Computed values

formula; space group; theory; volume [Å³ per atom]
Ti4VAl10Ge5; I4/m; r2SCAN meta-GGA; 15.3